DFT results

PBEsol run on KAuCl₂ (space group C2/m, No. 12) finished: m_e* = 0.70 m0
PBEsol run on SrV₂P₄O₁₄ (space group P-1, No. 2), substitutional As impurity at the P site (As(P)) (site 1 of 2), 1 out of 8 (remark: doubtful) finished: substitution energy = 4.00 eV
HSE06 run on Ga6Al2P7Sb (space group P1), Mg substituting for Al (next to 2 P and 2 Sb), 1 in 4 finished: calculated gap between the highest occupied and lowest unoccupied levels = 0.000 eV
TM run on Co₃Si (space group P6₃/mmc, No. 194), substitutional W impurity at the Co site (WCo), 1 out of 18 finished: DOS within ~0.4 eV of E_F = 1.076 states/eV per atom
r2SCAN run on Mg₅Zn₃O₈ (space group P3m1, No. 156), neutral O vacancy defect (VO) (site 1 of 8), relative to the pure elements, supercell of 48 atoms finished: energy of formation = 4.75 eV
PBEsol+DMFT run on Ni₃Fe (space group P4/mmm, No. 123), (110) facet, 5.2 Å slab finished: largest paramagnetic-state d-shell local moment at long times = 2.736 Bohr magnetons, maximum instantaneous local moment of a d shell = 2.885 Bohr magnetons
r2SCAN run on Li₅PS₄Cl₂ (space group Amm2, No. 38), substitutional Bi impurity at the S site (BiS) (4-fold site), x_Bi = 6.25% finished: maximum spin magnetic moment on a single atom = 0.533 Bohr magnetons
SCAN+rVV10 run on CuIn (space group C2/m, No. 12), substitutional Pb impurity at the In site (PbIn) (next to 6 Cu and 6 In), 1 out of 15 finished: DOS within ~0.4 eV of E_F = 0.254 states/eV per atom